DFT results

compound; system; theory; remark; transition level below conduction band (+2/0) [eV]; transition level above valence band (+2/0) [eV]
peroxide-type STH defect (q = +2) in a-InGaZnO (In/Ga/Zn = 1/3/2); on atoms within a few Å of an O site at the top of the valence band, originally bonded to Zn at 1.93 Å, Zn at 2.07 Å, In at 2.09 Å, Zn at 2.14 Å; DD-PBE0; "a learned potential made the glass; not checked against measurements, and a related check on crystals missed; one site in one model"; 2.71; 1.37